DFT results

* ScMoGa in Imma: DFT (r2SCAN) average Sc Bader charge 1.48 e, average Mo Bader charge -0.67 e, average Ga Bader charge -0.81 e
* cubic Cu₃HfSe₄ in P4̄3m: DFT (r2SCAN) ωp 2.25 eV, Fermi velocity vF (rms) 2.13 ×10⁵ m/s, ρ0 × λ 21.8 ×10⁻¹⁶ Ω m²
* hexagonal CuNb₄S₈ in P6₃/mmc: DFT (r2SCAN) real part of the dielectric function at 633 nm 11, imaginary part of the relative permittivity at 633 nm 2.1
* orthorhombic SrHgSiS₄ in Ama2: r²SCAN+rVV10 shifted to the HSE06 gap refractive index along the a axis at 589 nm 2.32, index of refraction for b-polarized light (589 nm) 2.40, refractive index for 589 nm light polarised parallel to the c-axis 2.55